Simulation summary

MS-PBEl gives CsKZrF6 (space group P312) a volume of 25.1 Å³/atom.
HSE06 hybrid DFT predicts that intermetallic GdIr₂Ga₂ (space group I4/mmm) (under uniaxial strain of +2% in the [001] direction) has a magnetization M of 1.44 Bohr magnetons per atom.